DFT-PBEsol gives Ti3W5 (space group Cmmm) a volume of 15.5 Å³/atom.
DFT (r2SCAN) gives PbLiSeI (space group R3m, rhombohedral) a volume of 28.9 Å³/atom.
TM predicts that GaTi₂N (space group R3̄m, rhombohedral) (under 5 GPa pressure) has a volume of 12.5 Å³/atom.
DFT (r2SCAN) gives Pd₃Rh (space group I4/mmm, tetragonal) a volume of 14.8 Å³/atom.
DFT (r2SCAN) gives Ta₂Zr₂SiGe (space group Cmcm, orthorhombic) a volume of 18.4 Å³/atom.
PET-MAD-S 1.6 (machine-learned potential) gives TaTiPd2Cu2Al2 (space group P-4m2) a volume of 14.5 Å³/atom.
PET-OMat-S (machine-learned potential) predicts that ordered Si₀.₅Ge₀.₅ (space group P3m1, trigonal) has a volume of 22.0 Å³/atom.
DFT-PBEsol gives Cu₅YAs (space group P4/mmm, tetragonal) a volume of 15.6 Å³/atom.